Relaxed structures from a DFT study of these cases:
- bulk tetragonal (P4mm) BaTiO3; stress-free
- bulk cubic perovskite SrRuO3; stress-free
- bulk fcc Au; stress-free
- a shorted capacitor of tetragonal (P4mm) BaTiO3 (001) on SrO-ended SrRuO3(001) and under Au(001); 17 cation planes thick, ending in TiO2, cubic perovskite SrRuO3 and fcc Au strained to fit the film, abrupt single-domain model

They can include metastable forms, forms that only their symmetry keeps from distorting, and reference structures, such as a clean host or a free molecule. Many lattices were held, and may come from another functional. Learned potentials proposed many of the starting structures, and made any amorphous part.

A periodic stack of film and electrode (10 Au, 8 Ba, 36 O, 3 Ru, 4 Sr and 9 Ti atoms), relaxed in r2SCAN+rVV10 with its third lattice vector free:
70
Lattice="3.9652 0 0 0 3.9652 0 0 0 59.7809" pbc="T T T"
Ti 1.983 1.983 1.807
O 1.983 0 1.942
O 0 1.983 1.942
Ba 0 0 3.898
O 1.983 1.983 4.019
Ti 1.983 1.983 5.859
O 1.983 0 5.996
O 0 1.983 5.996
Ba 0 0 7.954
O 1.983 1.983 8.075
Ti 1.983 1.983 9.914
O 1.983 0 10.052
O 0 1.983 10.052
Ba 0 0 12.009
O 1.983 1.983 12.131
Ti 1.983 1.983 13.97
O 1.983 0 14.107
O 0 1.983 14.107
Ba 0 0 16.063
O 1.983 1.983 16.184
Ti 1.983 1.983 18.023
O 1.983 0 18.16
O 0 1.983 18.16
Ba 0 0 20.117
O 1.983 1.983 20.236
Ti 1.983 1.983 22.075
O 1.983 0 22.213
O 0 1.983 22.213
Ba 0 0 24.172
O 1.983 1.983 24.287
Ti 1.983 1.983 26.122
O 1.983 0 26.267
O 0 1.983 26.267
Ba 0 0 28.254
O 1.983 1.983 28.336
Ti 1.983 1.983 30.146
O 1.983 0 30.274
O 0 1.983 30.274
Au 1.983 0 32.672
Au 0 1.983 32.672
Au 0 0 34.83
Au 1.983 1.983 34.807
Au 1.983 0 37.005
Au 0 1.983 37.005
Au 0 0 39.203
Au 1.983 1.983 39.163
Au 1.983 0 41.387
Au 0 1.983 41.387
O 1.983 1.983 44.052
Sr 0 0 44.212
O 1.983 0 46
O 0 1.983 46
Ru 1.983 1.983 45.96
Sr 0 0 47.952
O 1.983 1.983 47.95
O 1.983 0 49.882
O 0 1.983 49.882
Ru 1.983 1.983 49.862
Sr 0 0 51.778
O 1.983 1.983 51.808
Ru 1.983 1.983 53.746
O 1.983 0 53.817
O 0 1.983 53.817
Sr 0 0 55.627
O 1.983 1.983 55.753
Ti 1.983 1.983 57.564
O 1.983 0 57.663
O 0 1.983 57.663
Ba 0 0 59.62
O 1.983 1.983 59.747

A periodic stack of film and electrode (10 Au, 8 Ba, 36 O, 3 Ru, 4 Sr and 9 Ti atoms), relaxed in r2SCAN+rVV10 with its third lattice vector free:
70
Lattice="3.9652 0 0 0 3.9652 0 0 0 59.8318" pbc="T T T"
O 1.983 0 1.837
O 0 1.983 1.837
Ti 1.983 1.983 1.983
O 1.983 1.983 3.818
Ba 0 0 3.934
O 1.983 0 5.894
O 0 1.983 5.894
Ti 1.983 1.983 6.033
O 1.983 1.983 7.871
Ba 0 0 7.991
O 1.983 0 9.947
O 0 1.983 9.947
Ti 1.983 1.983 10.085
O 1.983 1.983 11.923
Ba 0 0 12.044
O 1.983 0 13.999
O 0 1.983 13.999
Ti 1.983 1.983 14.136
O 1.983 1.983 15.975
Ba 0 0 16.096
O 1.983 0 18.053
O 0 1.983 18.053
Ti 1.983 1.983 18.19
O 1.983 1.983 20.029
Ba 0 0 20.151
O 1.983 0 22.108
O 0 1.983 22.108
Ti 1.983 1.983 22.245
O 1.983 1.983 24.085
Ba 0 0 24.206
O 1.983 0 26.161
O 0 1.983 26.161
Ti 1.983 1.983 26.297
O 1.983 1.983 28.137
Ba 0 0 28.265
O 1.983 0 30.221
O 0 1.983 30.221
Ti 1.983 1.983 30.321
O 1.983 1.983 32.131
Sr 0 0 32.257
O 1.983 0 34.067
O 0 1.983 34.067
Ru 1.983 1.983 34.139
Sr 0 0 36.111
O 1.983 1.983 36.079
O 1.983 0 38.008
O 0 1.983 38.008
Ru 1.983 1.983 38.029
Sr 0 0 39.947
O 1.983 1.983 39.945
O 1.983 0 41.902
O 0 1.983 41.902
Ru 1.983 1.983 41.941
Sr 0 0 43.707
O 1.983 1.983 43.852
Au 1.983 0 46.577
Au 0 1.983 46.577
Au 0 0 48.77
Au 1.983 1.983 48.772
Au 1.983 0 50.935
Au 0 1.983 50.935
Au 0 0 53.108
Au 1.983 1.983 53.14
Au 1.983 0 55.267
Au 0 1.983 55.267
O 1.983 0 57.662
O 0 1.983 57.662
Ti 1.983 1.983 57.79
O 1.983 1.983 59.599
Ba 0 0 59.682
